Calculated properties

Formula; Symmetry; Case; Method; Result; experiment
La23EuCu23ZnBi32; P1; -; r²SCAN+rVV10; "crystal density 9.51 g/cm^3; atomization energy per atom 4.25 eV per atom"; -
hexagonal Mg3BN3; P6_3/mmc, no. 194; -; DFT-r2SCAN; "crystal density 2.41 g/cm^3; energy above the lowest-energy combination of other phases 16 meV per atom; atomization energy per atom 4.71 eV per atom"; density 2.4 g/cm³ (hexagonal, Mg3BN3(I), low-pressure phase, calculated from lattice parameters)
YBiTe3; R-3; -; r²SCAN+rVV10; "crystal density 6.20 g/cm^3; energy above the lowest-energy combination of other phases 96 meV per atom; atomization energy per atom 3.76 eV per atom"; YBiTe3 (Bi2Te2S type, R-3m): density 6.7 g/cm³ (X-ray density)
Zn2SnSiAs4; I-4; -; r²SCAN+rVV10; "crystal density 5.20 g/cm^3; energy above the lowest-energy combination of other phases 7 meV per atom; atomization energy per atom 3.24 eV per atom"; -
orthorhombic Ca2NiAu; Pmmn, no. 59; -; DFT-r2SCAN; "crystal density 5.94 g/cm^3; atomization energy per atom 3.50 eV per atom; Fermi-level density of states 0.396 per eV per atom"; -
Hg8Cd7PdO16; P21/c; -; HSEsol; "crystal density 9.22 g/cm^3; energy above the lowest-energy combination of other phases 35 meV per atom"; -
rhombohedral Nb6Si2O11; R-3m, no. 166; -; DFT-r2SCAN; "crystal density 5.20 g/cm^3; energy above the lowest-energy combination of other phases 103 meV per atom; atomization energy per atom 6.64 eV per atom"; -
CsScHf3N5; R3m; no spin; r²SCAN+rVV10; "crystal density 9.58 g/cm^3; atomization energy per atom 6.69 eV per atom; Fermi-level density of states 0.136 per eV per atom"; -
hexagonal ordered YTe0.5Se0.5; P6_3/mmc, no. 194; -; r²SCAN+rVV10; "crystal density 6.10 g/cm^3; energy above the lowest-energy combination of other phases -30 meV per atom; atomization energy per atom 5.32 eV per atom; Fermi-level density of states 0.27 per eV per atom"; -
orthorhombic ThTcGaH2; Cmcm, no. 63; -; DFT-r2SCAN; "crystal density 9.52 g/cm^3; energy above the lowest-energy combination of other phases 61 meV per atom; atomization energy per atom 4.41 eV per atom; Fermi-level density of states 0.40 per eV per atom"; -
ZnAl2O4 spinel; Fd-3m; -; r²SCAN+rVV10; "crystal density 4.65 g/cm^3; energy above the lowest-energy combination of other phases -65 meV per atom; atomization energy per atom 5.89 eV per atom"; density 4.58 g/cm³ (293 K)
trigonal Ba2Sr4Cr2Ge3WO18; P-3m1, no. 164; -; DFT-r2SCAN; "crystal density 6.67 g/cm^3; atomization energy per atom 5.59 eV per atom"; -
tetragonal Zn3H2O2; P-4m2, no. 115; -; DFT-r2SCAN; "crystal density 4.82 g/cm^3; energy above the lowest-energy combination of other phases 81 meV per atom; atomization energy per atom 2.96 eV per atom"; -
Mg8Hg3ReTe12; P1; -; r²SCAN+rVV10; "crystal density 5.18 g/cm^3; energy above the lowest-energy combination of other phases 168 meV per atom; atomization energy per atom 2.85 eV per atom"; -
TaNiGa; Imma; -; DFT-r2SCAN; "crystal density 12.47 g/cm^3; atomization energy per atom 5.54 eV per atom; Fermi-level density of states 0.762 per eV per atom"; -
tetragonal SrCa2O3; I4/mmm, no. 139; -; DFT-r2SCAN; "crystal density 3.98 g/cm^3; energy above the lowest-energy combination of other phases 40 meV per atom; atomization energy per atom 5.51 eV per atom"; -
hexagonal NbSe2; P-62c, no. 190; -; r²SCAN+rVV10; "crystal density 5.94 g/cm^3; energy above the lowest-energy combination of other phases 16 meV per atom; atomization energy per atom 5.05 eV per atom; Fermi-level density of states 0.38 per eV per atom"; NbSe2 (P63/mmc): density 6.3 g/cm³
B20 MnSi; -; -; DFT-r2SCAN; "crystal density 5.82 g/cm^3; energy above the lowest-energy combination of other phases -10 meV per atom; atomization energy per atom 4.27 eV per atom; Fermi-level density of states 0.25 per eV per atom"; density 5.85 g/cm³ (X-ray)
monoclinic Ga5O6; C2/m, no. 12; NM calculation; DFT-r2SCAN; "crystal density 5.45 g/cm^3; atomization energy per atom 4.64 eV per atom; Fermi-level density of states 0.139 per eV per atom"; -
orthorhombic BeAl2SiN4; Pna2_1, no. 33; -; DFT-r2SCAN; "crystal density 3.26 g/cm^3; energy above the lowest-energy combination of other phases 20 meV per atom; atomization energy per atom 5.85 eV per atom"; -
trigonal NbZn2Al; P3m1, no. 156; -; DFT-r2SCAN; "crystal density 6.86 g/cm^3; energy above the lowest-energy combination of other phases 176 meV per atom; atomization energy per atom 3.39 eV per atom; Fermi-level density of states 0.50 per eV per atom"; -
rhombohedral Ti3TeS4; R-3m, no. 166; -; DFT-r2SCAN; "crystal density 4.14 g/cm^3; energy above the lowest-energy combination of other phases 36 meV per atom; atomization energy per atom 4.95 eV per atom; Fermi-level density of states 0.47 per eV per atom"; -
tetragonal RbCaAs; P4/nmm, no. 129; -; r²SCAN+rVV10; "crystal density 3.23 g/cm^3; energy above the lowest-energy combination of other phases -90 meV per atom; atomization energy per atom 3.08 eV per atom"; -
rhombohedral AcMo6S8; R-3, no. 148; -; DFT-r2SCAN; "crystal density 6.08 g/cm^3; energy above the lowest-energy combination of other phases -69 meV per atom; atomization energy per atom 5.19 eV per atom; Fermi-level density of states 0.53 per eV per atom"; -
trigonal BeAl2C2; P-3m1, no. 164; -; DFT-r2SCAN; "crystal density 2.87 g/cm^3; energy above the lowest-energy combination of other phases 41 meV per atom; atomization energy per atom 5.45 eV per atom"; -
monoclinic MnAg3In2; Pm, no. 6; -; DFT-PBEsol; "crystal density 9.42 g/cm^3; energy above the lowest-energy combination of other phases 149 meV per atom; Fermi-level density of states 0.29 per eV per atom"; -
weberite-type La3TaO7; -; -; r²SCAN+rVV10; "crystal density 7.10 g/cm^3; energy above the lowest-energy combination of other phases 9 meV per atom; atomization energy per atom 7.41 eV per atom"; -
orthorhombic K2AgBi; Cmcm, no. 63; -; r²SCAN+rVV10; "crystal density 4.71 g/cm^3; energy above the lowest-energy combination of other phases -17 meV per atom; atomization energy per atom 2.29 eV per atom"; -
orthorhombic CaPrGe3; Cmcm, no. 63; -; DFT-r2SCAN; "crystal density 5.53 g/cm^3; energy above the lowest-energy combination of other phases 74 meV per atom; Fermi-level density of states 0.37 per eV per atom"; -
orthorhombic TiCuAg2; Pmmn, no. 59; -; DFT-r2SCAN; "crystal density 8.72 g/cm^3; energy above the lowest-energy combination of other phases 155 meV per atom; atomization energy per atom 3.50 eV per atom; Fermi-level density of states 0.39 per eV per atom"; -
monoclinic HfSb2O7; C2/c, no. 15; -; DFT-r2SCAN; "crystal density 7.50 g/cm^3; energy above the lowest-energy combination of other phases 24 meV per atom; atomization energy per atom 5.24 eV per atom"; -
hexagonal TbY3Au2As4; P6_3/mmc, no. 194; -; DFT-r2SCAN; "crystal density 8.08 g/cm^3; energy above the lowest-energy combination of other phases 101 meV per atom; Fermi-level density of states 0.13 per eV per atom"; -